Computed values

With PBEsol+DMFT, we obtain for a (10-10)-oriented surface of Co5Fe (P-62m) (t_film = 7.4 Å) a maximum long-time d-shell magnetic moment in the paramagnetic phase of 1.719 μB, a largest equal-time local magnetic moment of any d shell of 2.352 μB and a ratio of the quasiparticle effective mass to the band mass of 3.565.

With MS0, we obtain for a (11-20)-oriented surface of HfTeH2 (R3m) (t_film = 5.3 Å) a valence band maximum below the vacuum level of 5.0 eV.

With r2SCAN, we obtain for a neutral vacancy on the Zr sublattice (14-fold site) in FeZr2Sc (P4mm) (supercell of 32 atoms) a density of states within about 0.4 eV of the Fermi energy of 0.883 states/eV per atom.

Calculations on a Ce substitutional on Th in a sheet of Th2S2SeH2 (25% Ce doping) with HISS (remark: doubtful) yield a conduction band minimum below the vacuum level of 5.9 eV.